First-principles data

* In$_3$ClBr$_2$ (#187): DFT-LDA incompressibility 20 GPa
* 2H-aluminum phosphide: r2SCAN meta-GGA incompressibility 90 GPa [observed: AlP (F-43m): bulk modulus = 95 GPa]
* CdLi$_2$SiTe$_4$ (#82): DFT (PBE) incompressibility 25 GPa
* ordered Si$_{0.5}$Ge$_{0.5}$ (#194): GFN1-xTB (tight binding) incompressibility 104 GPa
* Sn$_4$Ge$_7$Si (#156): PET-OMAD-S (machine-learned potential) incompressibility 54 GPa
* SnCd$_7$ (#123): DFT-LDA incompressibility 77 GPa
* Hf$_2$SrSnO$_6$ (#123): MACE-MPA-0 (machine-learned potential) incompressibility 167 GPa
* NiPdPtMn (#47): PET-OMat-S (machine-learned potential) incompressibility 155 GPa
* Al$_2$InSc$_3$N$_6$ (#156): PET-OMAD-S (machine-learned potential) incompressibility 214 GPa
* Zr$_2$HfCN$_2$ (#5), C2 ordering, 56% unlike pairs: PET-OMAD-S (machine-learned potential) incompressibility 235 GPa
* ordered Sb$_2$Se$_{0.5}$Te$_{2.5}$ (#12): PET-MAD-S 1.6+D3(BJ) (machine-learned potential) incompressibility 30 GPa
* TiRuNiSi2 (I-4m2): PET-OMat-S (machine-learned potential) incompressibility 175 GPa
* NiLi$_2$P$_2$O$_7$ (#74): PET-OMat-S (machine-learned potential) incompressibility 31 GPa
* cubic cobalt monogermanide: DFT (PBE) incompressibility 140 GPa
* AuAgBa$_2$P$_2$ (#187): PET-OMat-S (machine-learned potential) incompressibility 56 GPa
* ordered Cd$_{0.5}$Hg$_{0.5}$Se (#156), keeping the CdHgS$_2$ lattice: Stillinger-Weber (force field) incompressibility 72 GPa